Ag₂PbAsI (space group P3m1), +1.5% isotropic strain within the (0001) plane
functional: DFT (PBEsol)
strain normal to the (0001) plane: -1.603 %